First-principles data

Compound & System & Functional & Average Born effective charge of Ce [e] & Average Born effective charge of Hf [e] & Average Born effective charge of O [e] \\
\hline
HfO$_{2}$:Ce (6.25 cat%) in the monoclinic P21/c phase & clamped to the polar phase's (001) plane at -2% biaxial strain, in its own lowest orientation, one quasi-random Hf30Ce2O64 cell & r²SCAN+rVV10 & 5.51 & 5.18 & -2.60 \\